First-principles data

formula & space group & case & theory & remark & result \\
\hline
Sc4Mg3Si2 & P2/m & - & r2SCAN & the magnetic order is undecided & net magnetic moment μ 0.02 μB/atom \\
AlV3Mo6S18 & P63/mmc & - & r2SCAN & the magnetic order is undecided & net magnetic moment μ 0.00 μB/atom \\
Au$_2$InBi$_2$ & P6$_3$/mmc, no. 194 & (10$\bar{1}$0) slab & r2SCAN+rVV10 & - & electron work function 4.15 eV \\
LiCu$_2$SbS$_4$ & I$\bar{4}$, no. 82 & (101) slab & r2SCAN+rVV10 & - & specific surface energy 0.54 J/m² \\
Hg(OH)F & P212121 & - & HSE06 & - & calculated VBM–CBM gap 2.71 eV \\
GeSi$_2$ & Imma, no. 74 & - & HSE06 & - & calculated VBM–CBM gap 1.01 eV \\
AcN2 & P3121 & (10-12) surface & r2SCAN & - & r2SCAN-calculated energy of nondissociative adsorption of H$_2$ -0.13 eV \\
Li$_4$Ta$_3$Mo$_4$Re$_3$N$_{16}$ & Amm2, no. 38 & - & r2SCAN & - & rigidity modulus 181 GPa; modulus of elasticity in tension 440 GPa \\
half-Heusler TiRhSn & - & - & r2SCAN & - & cell volume per atom 19.3 Å3/atom \\
Ti$_2$V$_2$Mn$_3$Co & R$\bar{3}$m, no. 166 & - & r2SCAN & - & maximum local magnetic moment 2.96 μ_B; saturation magnetization 0.36 T; unsigned degree of spin polarisation at E$_F$ 7 %; energy advantage of parallel spin alignment over the best alternative arrangement -51 meV per magnetic atom \\
Mg$_2$Cu & Fddd, no. 70 & (100) slab & r2SCAN & - & electron work function 3.83 eV \\
Zr$_8$O$_{15}$ & Pmm2, no. 25 & - & r2SCAN & - & net magnetic moment μ 0.00 μB/atom \\